formula  space group  method  refractive index at long wavelengths  electronic permittivity  refractive index at 589 nm  birefringence at long wavelengths  birefringence at 589 nm  onset of direct absorption at 1 per μm [eV]
Rb$_{2}$ReI$_{4}$Br$_{2}$  C2/m  r²SCAN+rVV10 shifted to the HSE06 gap  2.16  4.65  2.38  0.123  0.220  2.52